Calculated properties

Al(CH₃)₂Cl + BBr₃ → Al(CH₃)BrCl + BBr₂CH₃ TS (ligand exchange, gas phase), on the singlet potential energy surface / ωB97X-D3(BJ) / bond-forming B···C distance 2.47 Å / Mayer bond order of the incipient B···C bond 0.24
Ru(CH₂CHCHCH₂)(CO)₃ adsorbed on the Ru(0001) surface precovered with 10.1 × 10^14 H atoms/cm², A = 1.59 nm² / rev-vdW-DF2 (remark: a ligand is bound by another atom than usual; the search may have missed a lower arrangement of the layer) / net Bader charge of the adsorbate -0.92 e / adsorption-induced work function change -0.29 eV / top harmonic vibrational frequency of the adsorbed species 3113 cm^-1
amorphous In-Ga-Zn oxide (In:Ga:Zn = 3:1:2), O atom (neighbours Ga at 1.82 Å (which has 4 O), Zn at 2.00 Å (3 O), In at 2.11 Å (5 O), Zn at 2.24 Å (6 O); 2.41 Å from the defect) at an O vacancy holding one H (charge -1; as H on metal; the missing O was bonded to 1 In and 2 Zn; nearest metals Zn at 1.8 Å, In at 1.9 Å, Zn at 1.9 Å, In at 3.1 Å and Ga at 3.5 Å) / r²SCAN (remark: such values missed their lab check; a learned potential made the glass; it may ionize in a larger cell; metals trap two of the electrons, and in HSE06 such forms are almost never as stable as charge +1; the sign means little, as η is near 1) / ¹⁷O quadrupole coupling C_Q (eQV_zz/h) 2.32 MHz / EFG asymmetry parameter η 0.84
low-cristobalite SiO₂(101) surface with 4.9 Cl per 100 Å², etch step (*O)3SiCl + HCl(g) → (*O)2SiCl2 + *OH (HCl breaking the Si-O back bond), in-plane cell area of 1.63 nm² / r²SCAN+rVV10 / length of the newly formed Si–Cl bond in the product 2.04 Å / length of the newly formed O–H bond in the product 0.96 Å
2H-MoS2 [P63/mmc], N on S's site next to a vacancy of S, 2H polytype, at the measured lattice, charge 0, Cs but nearly C3v symmetry, local vibrational mode: the highest of 3 / r²SCAN / fractional contribution of the defect's nitrogen atom to the kinetic energy of the mode 0.93 / mode KE fraction on one Mo at 1.93 Å from defect N (higher of 2 values) 0.04 / lower of the kinetic energy distribution (KED) fractions for the 2 molybdenum atoms 1.93 Å from the defect's nitrogen 0.03 / inclination to the c axis of the motion of the nitrogen atom in the defect 90 deg
RP Ba₅Ti₄O₁₃, stress-free, space group Fmm2, the ideal Ruddlesden-Popper cell's axes a ≤ b, single domain at 0 K and fixed strain / r²SCAN+rVV10 with PBEsol's Born charges and ε∞ (remark: this method missed its lab check; functionals disagree over twofold along one direction; the cell is polar, so this may be a frozen ferroelectric's response) / static dielectric constant along a 45.2 / zero-frequency dielectric constant for E ∥ b 45.2 / c-axis static κ 49.6
isolated slab with 3 metal-atom layers built from bulk P42/nmc HfO₂ in the (100) orientation, indexed with a = 3.6 Å, b = 3.6 Å, c = 5.2 Å, no adsorbates / r²SCAN+rVV10 (remark: not checked against measurements; the film left that phase as it relaxed, and what it became depends on the search) / bond length averaged over cation layer 1 counting inward from the surface with the higher vacuum level E_vac 2.051 Å / bond length averaged over cation layer 2 counting inward from the surface with the higher vacuum level E_vac 2.060 Å / bond length averaged over cation layer 3 counting inward from the surface with the higher vacuum level E_vac 2.013 Å
dmap adsorbed on Al-terminated NiAl(100), dmap: 1-dimethylamino-2-propoxide / r²SCAN+rVV10//rev-vdW-DF2 (remark: the same calculation in rev-vdW-DF2 missed its lab check) / reaction energy of formation from gaseous CH₄, H₂O, NH₃ and H₂ 2.21 eV
Ru-doped Σ11 (113)[11̄0] symmetric tilt grain boundary in bcc Mo, 1 solute atom per 0.99 nm² / RPBE (remark: only its sign in r2SCAN was checked against measurements) / solute-induced change in the work of separation per solute atom in the Rice-Wang model, lowest-energy site on either fracture surface (negative = embrittling) 0.03 eV
a-GaZnO (Ga:Zn = 1:5), O atom (bonded to 4 Zn at 1.98 to 2.05 Å), melt-quench model no. 6, without defects / r²SCAN with semicore states (remark: such values missed their lab check; a learned potential made the glass) / ¹⁷O quadrupole coupling C_Q (eQV_zz/h) 1.81 MHz
SiMe3Cl adsorbed on AlN(0001), with OH on three in four of the top Al atoms and H2O on the rest, coverage 1.00 per nm², intact / HSE06-D3//r²SCAN+rVV10 (remark: not checked against measurements; the slab has an unscreened polarization field; the surface is metastable, as it has a lower form) / Ead (negative values indicate attraction to the surface) -0.50 eV
cobalt cluster (n = 2) on a bare IrO₂(110) substrate, lowest-energy geometry found, no chemical reaction with the support / r²SCAN+rVV10 (remark: this method missed its lab check; the thin slab distorts) / Eb/n relative to isolated gas-phase atoms (positive = bound) 4.33 eV